DFT results

Crystal	Space group	System	Theory	Result
NbRh	-	(101) surface slab, ~11 Å thick, outermost Nb replaced by V	HSEsol	magnetic moment 0.43 μ_B/atom
BaCa$_{2}$Mg	P4mm, tetragonal	(110) surface, 8.7 Å thick film	HSE06	calculated E$_{g}$ 0.00 eV